Computed values

We ran AM05 on Sn incorporated on the Ga sublattice in Ir3Ga2Al (space group P4/mmm) (1 in 8) (remark: doubtful: the average over energy may be far from the value at the Fermi level itself, and can even change the other way) and found that its DOS within ~0.4 eV of E_F is 0.278 states/eV per atom.